Formula & Symmetry & Case & Theory & Remark & Result \\
\hline
monoclinic PtNiSb$_4$(110) slab & No. 10 & d$_{slab}$ = 12.6 Å & hybrid DFT (HSE06) & - & work function 4.76 eV \\
AlBN2 & P-4m2 & neutral B vacancy, 32-atom cell & WC & doubtful: the cell, or its vacuum, may be too small for this result & calculated widest gap near the Fermi level 1.130 eV; calculated gap between filled and empty levels 0.000 eV \\